Calculated properties

With r2SCAN, we obtain for monoclinic Zn₂Ag₃Ba₂ in C2/m, monoclinic an interband part of Im ε(ω) at a photon energy of 0.5 eV of 63, an interband part of Im ε(ω) at a photon energy of 0.75 eV of 42, an interband part of Im ε(ω) at a photon energy of 1 eV of 33, an interband part of Im ε(ω) at a photon energy of 1.25 eV of 27, an interband part of Im ε(ω) at a photon energy of 1.5 eV of 19 and an interband part of Im ε(ω) at a photon energy of 2 eV of 13.

Calculations on tetragonal ZnRhY₂ in P4/mmm, tetragonal with r2SCAN yield an interband part of Im ε(ω) at a photon energy of 0.5 eV of 27, an interband part of Im ε(ω) at a photon energy of 0.75 eV of 14, an interband part of Im ε(ω) at a photon energy of 1 eV of 23, an interband part of Im ε(ω) at a photon energy of 1.25 eV of 20, an interband part of Im ε(ω) at a photon energy of 1.5 eV of 16 and an interband part of Im ε(ω) at a photon energy of 2 eV of 11.

Calculations on cubic TaTi₇N₈ in Fm3̄m, cubic with r2SCAN yield an interband part of Im ε(ω) at a photon energy of 0.5 eV of 32, an interband part of Im ε(ω) at a photon energy of 0.75 eV of 13, an interband part of Im ε(ω) at a photon energy of 1 eV of 6.1, an interband part of Im ε(ω) at a photon energy of 1.25 eV of 4.4, an interband part of Im ε(ω) at a photon energy of 1.5 eV of 2.8 and an interband part of Im ε(ω) at a photon energy of 2 eV of 1.6.

Calculations on Ba2Au3Ga4Bi in P-4m2 with r2SCAN yield an interband part of Im ε(ω) at a photon energy of 0.5 eV of 66, an interband part of Im ε(ω) at a photon energy of 0.75 eV of 65, an interband part of Im ε(ω) at a photon energy of 1 eV of 44, an interband part of Im ε(ω) at a photon energy of 1.25 eV of 31, an interband part of Im ε(ω) at a photon energy of 1.5 eV of 27 and an interband part of Im ε(ω) at a photon energy of 2 eV of 20.

With r2SCAN, we obtain for orthorhombic Cu₂NiHf₃ in Cmmm, orthorhombic an interband part of Im ε(ω) at a photon energy of 0.5 eV of 77, an interband part of Im ε(ω) at a photon energy of 0.75 eV of 42, an interband part of Im ε(ω) at a photon energy of 1 eV of 35, an interband part of Im ε(ω) at a photon energy of 1.25 eV of 22, an interband part of Im ε(ω) at a photon energy of 1.5 eV of 17 and an interband part of Im ε(ω) at a photon energy of 2 eV of 14.

With r2SCAN, we obtain for Pd4Cu3Sb in Pmma an interband part of Im ε(ω) at a photon energy of 0.5 eV of 53, an interband part of Im ε(ω) at a photon energy of 0.75 eV of 50, an interband part of Im ε(ω) at a photon energy of 1 eV of 43, an interband part of Im ε(ω) at a photon energy of 1.25 eV of 30, an interband part of Im ε(ω) at a photon energy of 1.5 eV of 25 and an interband part of Im ε(ω) at a photon energy of 2 eV of 16.

With r2SCAN, we obtain for tetragonal Ag₂ZrSc in P4mm, tetragonal an interband part of Im ε(ω) at a photon energy of 0.5 eV of 33, an interband part of Im ε(ω) at a photon energy of 0.75 eV of 38, an interband part of Im ε(ω) at a photon energy of 1 eV of 30, an interband part of Im ε(ω) at a photon energy of 1.25 eV of 31, an interband part of Im ε(ω) at a photon energy of 1.5 eV of 24 and an interband part of Im ε(ω) at a photon energy of 2 eV of 23.

With r2SCAN, we obtain for hexagonal CoTiSi in P6̄2m, hexagonal an interband part of Im ε(ω) at a photon energy of 0.5 eV of 16, an interband part of Im ε(ω) at a photon energy of 0.75 eV of 17, an interband part of Im ε(ω) at a photon energy of 1 eV of 21, an interband part of Im ε(ω) at a photon energy of 1.25 eV of 24, an interband part of Im ε(ω) at a photon energy of 1.5 eV of 27 and an interband part of Im ε(ω) at a photon energy of 2 eV of 29.

With r2SCAN, we obtain for orthorhombic Ni₅Y₃Si in Imma, orthorhombic an interband part of Im ε(ω) at a photon energy of 3 eV of 12 and an interband part of Im ε(ω) at a photon energy of 5 eV of 6.8.

Calculations on orthorhombic Pt₃BaGeSb in Cmcm, orthorhombic with r2SCAN yield an interband part of Im ε(ω) at a photon energy of 0.5 eV of 19, an interband part of Im ε(ω) at a photon energy of 0.75 eV of 12, an interband part of Im ε(ω) at a photon energy of 1 eV of 9.4, an interband part of Im ε(ω) at a photon energy of 1.25 eV of 15, an interband part of Im ε(ω) at a photon energy of 1.5 eV of 16 and an interband part of Im ε(ω) at a photon energy of 2 eV of 19.

Calculations on PdInBi3 in C2/m with r²SCAN+rVV10 yield an interband part of Im ε(ω) at a photon energy of 0.5 eV of 105, an interband part of Im ε(ω) at a photon energy of 0.75 eV of 76, an interband part of Im ε(ω) at a photon energy of 1 eV of 55, an interband part of Im ε(ω) at a photon energy of 1.25 eV of 47, an interband part of Im ε(ω) at a photon energy of 1.5 eV of 42 and an interband part of Im ε(ω) at a photon energy of 2 eV of 32.

With r2SCAN, we obtain for tetragonal Ga₈Cu₄Y in I4/mmm, tetragonal an interband part of Im ε(ω) at a photon energy of 3 eV of 16 and an interband part of Im ε(ω) at a photon energy of 5 eV of 7.2.

With r2SCAN, we obtain for cubic IrNi₈S₈ in Fm3̄m, cubic an interband part of Im ε(ω) at a photon energy of 0.5 eV of 78, an interband part of Im ε(ω) at a photon energy of 0.75 eV of 28, an interband part of Im ε(ω) at a photon energy of 1 eV of 14, an interband part of Im ε(ω) at a photon energy of 1.25 eV of 11, an interband part of Im ε(ω) at a photon energy of 1.5 eV of 17 and an interband part of Im ε(ω) at a photon energy of 2 eV of 22.

With r²SCAN+rVV10, we obtain for monoclinic Bi₅Au₂Sr₄ in P2/m, monoclinic an interband part of Im ε(ω) at a photon energy of 0.5 eV of 40, an interband part of Im ε(ω) at a photon energy of 0.75 eV of 36, an interband part of Im ε(ω) at a photon energy of 1 eV of 31, an interband part of Im ε(ω) at a photon energy of 1.25 eV of 21, an interband part of Im ε(ω) at a photon energy of 1.5 eV of 18 and an interband part of Im ε(ω) at a photon energy of 2 eV of 12.

Calculations on MgAg2Au9 in P4/mmm with r2SCAN yield an interband part of Im ε(ω) at a photon energy of 0.5 eV of 88, an interband part of Im ε(ω) at a photon energy of 0.75 eV of 27, an interband part of Im ε(ω) at a photon energy of 1 eV of 11, an interband part of Im ε(ω) at a photon energy of 1.25 eV of 6.9, an interband part of Im ε(ω) at a photon energy of 1.5 eV of 4.6 and an interband part of Im ε(ω) at a photon energy of 2 eV of 2.5.

With r2SCAN, we obtain for tetragonal AlCu₂Sc₂ in P4/mbm, tetragonal an interband part of Im ε(ω) at a photon energy of 0.5 eV of 56, an interband part of Im ε(ω) at a photon energy of 0.75 eV of 40, an interband part of Im ε(ω) at a photon energy of 1 eV of 39, an interband part of Im ε(ω) at a photon energy of 1.25 eV of 24, an interband part of Im ε(ω) at a photon energy of 1.5 eV of 19 and an interband part of Im ε(ω) at a photon energy of 2 eV of 16.